| Compound | Case | Method | Remark | Result |
|---|---|---|---|---|
| CdTe (F-43m) with As on 6.25% of the Te sites (9.0×10²⁰ cm⁻³) | periodic array of neutral dopants, at the undoped r2SCAN+rVV10 lattice, no spin-orbit coupling | r²SCAN | the same calculation in HSE06 missed its lab check | calculated doping-induced change in the separation of the host-like conduction and valence band edges -0.095 eV |
| γ-InSe:Si (R3m) with 2% of In replaced by Si (3.4 × 10^20 cm^-3) | bulk, neutral dopants in a periodic supercell, site with 3 Se and 1 In neighbors below the layer midplane (along z), pristine r2SCAN+rVV10 lattice constants, 3m site symmetry, SOC neglected | TASK on r2SCAN+rVV10 geometries | the same calculation in HSE06 missed its lab check; another form is close in energy, and other methods may prefer it | calculated doping-induced change in the separation of the host-like conduction and valence band edges -0.029 eV |
| 4H-SiC (P63mc) with Mg on 2.78% of the C sites (1.3×10²¹ cm⁻³) | periodic array of neutral dopants, site beside 4 Si (quasi-cubic), at the undoped r2SCAN lattice, site symmetry 1, no spin-orbit coupling | HSE06 on r2SCAN geometries | not checked against measurements; another form is close in energy, and other methods may prefer it; other states lie between the host-like edges | calculated doping-induced change in the separation of the host-like conduction and valence band edges 0.301 eV; calculated lowest unoccupied minus highest occupied band energy in the doped supercell over the k-point set 0.988 eV |
| α-Ga2O3 (R-3c) with W on 3.12% of the Ga sites (1.3×10²¹ cm⁻³) | periodic array of neutral dopants, at the undoped r2SCAN lattice, site symmetry 3, no spin-orbit coupling | LAK on r2SCAN geometries | not checked against measurements; other states lie between the host-like edges | calculated doping-induced change in the separation of the host-like conduction and valence band edges 0.121 eV |